| Formula | Space group | Case | Theory | Remark | Result |
|---|---|---|---|---|---|
| Nb(110) + 6.5 S/nm² (adsorbed on the bare surface) | - | 0.92 nm² cell | r²SCAN+rVV10 | this method missed its lab check on level shifts | work function 5.33 eV; change in work function from the unmodified surface 0.64 eV |
| iodine-doped ZnTe (F-43m) with a dopant concentration of 2.8×10²⁰ atoms/cm³ (1.56% of the tellurium replaced) | - | periodic array of neutral dopants, at the undoped r2SCAN+rVV10 lattice, no spin-orbit coupling | LAK on r²SCAN geometries | not checked against measurements | Fermi level above the conduction band edge (undoped host with as many electrons in rigid bands) 0.395 eV; density of states at the Fermi level (undoped host with as many electrons in rigid bands) 2.6e+21 per eV per cm³ |
| clean (110) surface of In0.5Ga0.5As | - | surface Ga atom (bonded to 3 As, and to 2 O of the adsorbate; 2.1 Å below the adsorbate-free surface's top heavy atom) beside reacted O3 (split into O2 (on As and Ga) and O (on As and Ga)), coverage 0.69 per nm² | r²SCAN ΔSCF on r²SCAN+rVV10 geometries | its lab check passed, but had no case like this; the alloy is an ordered stand-in; its calibration, in a metal, may not carry over; other products may be lower | core-level Ga 2p3/2 binding energy (from the vacuum level of the adsorbate-free surface, calibrated to one measured line) 1121.92 eV |
| amorphous In-Ga-O with In:Ga = 1:5 | - | O atom (bonded to 1 In and 2 Ga; 2.66 Å from the defect) at an O vacancy holding one H (charge +1; as H on metal; the missing O was bonded to 3 Ga; nearest metals Ga at 1.9 Å, Ga at 2.2 Å, Ga at 2.5 Å, Ga at 3.4 Å and Ga at 3.4 Å) | r2SCAN meta-GGA | such values missed their lab check; a learned potential made the glass; includes a lasting rearrangement of the glass | quadrupole coupling C_Q of ¹⁷O 5.20 MHz; field-gradient asymmetry η 0.75 |
| 3-layer stack of α-In2Se3 (fourfold side down) in AbBcA BcCaB CaAbC stacking | - | sites lettered from the bottom, anions in capitals | rev-vdW-DF2 | not checked against measurements; rough, as the gap is nearly or fully closed; sensitive to the choice of valence shells | interlayer binding energy (per interface) 18.12 meV/Å² |
| Ru | No. 194 | Ti_Ru-N_i pair, 96-site supercell, 1.98 Å apart, sharing 4 host neighbours, N beside 5 Ru | RPBE on rescaled r²SCAN geometries | not checked against measurements | binding energy (positive if they attract) 0.851 eV |
| a free-standing (100) film of 4 cation layers cut from cubic (fluorite, Fm-3m) CeO2 | - | bare | one-shot HSE06 on r²SCAN+rVV10 orbitals and geometries | not checked against measurements; the k-mesh can miss a band edge | ionisation energy (mean of both faces) 7.70 eV |
| HfZrO4 | No. 7 | complex of a Si substitutional on Hf and a vacancy on the O sublattice (Si_Hf–V_O), polar orthorhombic phase, Hf and Zr in alternate (001) planes, charge +1, spin 1/2, on the O site with 2 Hf and 2 Zr at a mean 2.19 Å, about C1 symmetry, nucleus: Zr with 6 O at 2.04 to 2.26 Å, 3.49 Å from the atom with the most spin | HSE06 hybrid DFT | hardly checked against measurements for such a metal; this charge is never the stable one; the orbital term is left out, and may be large; the isotropic part lacks core polarization | axial ⁹¹Zr hyperfine coupling b (A∥ = a + 2b) -13.2 MHz |